{"formula": "Na4C4P3N", "sg": "Pmm2", "xc": "PBEsol", "volume per atom [Å3/atom]": 19.3}
{"formula": "RhIn2", "sg": "Fm-3m", "xc": "PBEsol", "volume per atom [Å3/atom]": 20.7}
{"formula": "RhPtCuAl3", "sg": "Pmm2", "xc": "BEEF-vdW", "volume per atom [Å3/atom]": 17.0}
{"formula": "Ni2FeAl", "sg": "Fm-3m", "xc": "TM", "volume per atom [Å3/atom]": 11.4}